compound; symmetry; method; remark; result
InGaAs2; P3m1, trigonal; PET-OMAD-S (machine-learned potential); -; single-crystal elastic constant C44 25.42 GPa
GaNbO2Se2; Cmmm, orthorhombic; GGA-PBE; doubtful: it includes the strain energy of another functional's geometry; ΔEf -1.1 eV per atom